Simulation summary

Within HSE06 ΔSCF on r2SCAN+rVV10 geometries, a C atom (bonded to H and 2 C, and to Si of the surface; one of 2 alike) of intact adsorbed aniline on bare Si(100) p(2×2) surface with tilted dimers (coverage 0.85 per nm²) (remark: not checked against measurements) is found to have a core-level C 1s binding-energy shift (relative to C bonded to H and 2 C in gaseous aniline, 1.39 and 1.39 Å from its heavy neighbours) of -0.36 eV. Within PBEsol ΔSCF on r2SCAN+rVV10 geometries, a C atom (in a molecule with no bond to the surface; bonded to H and 2 C; one of 5 alike) of intact adsorbed benzaldehyde on SiO2(101) (α-cristobalite, single SiOH: 4.9 nm⁻²) (coverage 0.61 per nm²) (remark: not checked against measurements) is found to have a core-level C 1s binding-energy shift (relative to C bonded to H and 2 C in gaseous benzaldehyde, 1.38 and 1.40 Å from its heavy neighbours) of -0.14 eV. Within r2SCAN ΔSCF on r2SCAN+rVV10 geometries, a C atom (bonded to H, N and C; one of 2 alike) of intact adsorbed pyridine on bare monoclinic ZrO2(-111) (coverage 0.75 per nm²) (remark: not checked against measurements) is found to have a core-level C 1s binding-energy shift (relative to C bonded to H, N and C in gaseous pyridine) of -0.01 eV, an initial-state part of the C 1s shift (relative to C bonded to H, N and C in gaseous pyridine) of 1.31 eV and a final-state (screening) part of the C 1s shift (relative to C bonded to H, N and C in gaseous pyridine) of -1.32 eV. A pair made of a substitutional O atom and a substitutional O atom (O_C–O_C) in cubic diamond (carbon) (charge +2, atom: C with 3 C at 1.51 to 1.53 Å and 1 O at 1.53 Å, 1.5 Å from the defect) was studied in HSE06 ΔSCF on r2SCAN geometries (remark: such values missed their lab check), where its C 1s XPS chemical shift relative to the defect-free host equals 3.60 eV.